[TASK on r2SCAN+rVV10 geometries] short-circuited W(110)/Pca2_1-Hf0.5Zr0.5O2(001)/W(110) heterostructure, 8 cation planes thick, ordered alloy, bcc W strained to fit the film, single domain, polarization counted from cubic fluorite, with Si in place of all the outermost cations at its top interface, polarized toward the top interface (remark: not checked against measurements): out-of-plane E-field in the film (negative if depolarizing) = -1.0 MV/cm
[RPBE on r2SCAN+rVV10 geometries] CoSi2(001)/Pca2_1-Hf0.5Zr0.5O2(001)/CoSi2(001) junction in short circuit with Si termination of both electrodes, 8 cation planes thick, ordered alloy, fluorite-type CoSi2 strained to fit the film, abrupt single-domain model, polarization counted from cubic fluorite, with 1 O added for each outermost cation at its top interface, polarized away from the top interface (remark: not checked against measurements; the electrode is strained by up to 5.1%): out-of-plane E-field in the film (negative if depolarizing) = 0.4 MV/cm
[r2SCAN+rVV10] a shorted capacitor of wurtzite Al0.67Sc0.33N (0001) between Pt(111) electrodes, 8 cation planes thick, ordered alloy with zigzag chains of the rarer cation, fcc Pt strained to fit the film, abrupt single-domain model, with Ta in place of the metal of the electrode's first plane at its top interface, polarized toward the top interface (remark: not checked against measurements; an electrode reconstructed): out-of-plane E-field in the film (negative if depolarizing) = -0.3 MV/cm
[PBEsol on r2SCAN+rVV10 geometries] shorted metal-ferroelectric-metal structure of Pca2_1 ZrO2(001) with Ti-terminated TiN(111) as top and bottom electrodes, 8 cation planes thick, rock-salt TiN strained to fit the film, abrupt single-domain model, polarization counted from cubic fluorite, with 1/2 O added and 1/2 H added for each outermost cation at its top interface, polarized toward the top interface (remark: not checked against measurements): out-of-plane E-field in the film (negative if depolarizing) = -0.7 MV/cm
[r2SCAN+rVV10] short-circuited Mo(110)/Pca2_1-Hf0.5Zr0.5O2(001)/Mo(110) heterostructure, thickness 10 cation planes, chemically ordered alloy, bcc-Mo strained in plane to the ferroelectric, atomically sharp interfaces, monodomain, polarization with respect to the cubic fluorite phase (remark: not checked against measurements): out-of-plane E-field in the film (negative if depolarizing) = -0.5 MV/cm
[r2SCAN+rVV10] shorted metal-ferroelectric-metal structure of Pca2_1 ZrO2(001) with Ti-terminated TiB2(0001) as top and bottom electrodes, MFM stack with abrupt interfaces, single-domain FE of 8 cation layers, AlB2-type TiB2 strained to the FE lattice, P counted from nonpolar cubic fluorite (remark: not checked against measurements; the film became distorted at an interface): out-of-plane E-field in the film (negative if depolarizing) = -2.1 MV/cm
[PBEsol on r2SCAN+rVV10 geometries] a shorted capacitor of polar (Pca21) Hf0.5Zr0.5O2 (001) between VN(110) electrodes, 8 cation planes thick, ordered alloy, rock-salt VN strained to fit the film, single domain, polarization counted from cubic fluorite (remark: not checked against measurements; the electrode is strained by up to 6.4%; an electrode reconstructed; an interface reacted): out-of-plane E-field in the film (negative if depolarizing) = -0.6 MV/cm
[TASK on r2SCAN+rVV10 geometries] wurtzite Al0.67Sc0.33N(0001) film sandwiched between two Mo(110) electrodes under short-circuit boundary conditions, 8 cation planes thick, ordered alloy with zigzag chains of the rarer cation, bcc Mo strained to fit the film, abrupt single-domain model, with Sc in place of all the outermost cations at its top interface, polarized away from the top interface (remark: not checked against measurements; carriers spilled into the film in r2SCAN+rVV10, so barriers and fields reflect a pinned band edge, not the interface): out-of-plane E-field in the film (negative if depolarizing) = 13.4 MV/cm